NZP-type CaTi4P6O24: calculated and measured properties

### Lattice constant a
| source | value | notes |
|---|---|---|
| DFT (PBEsol) | 8.467 Å | calculated |
| lab | 8.375 Å | NaSiCON type |

### Lattice constant c
| source | value | notes |
|---|---|---|
| DFT (PBEsol) | 21.92 Å | calculated |
| lab | 22.061 Å | NaSiCON type |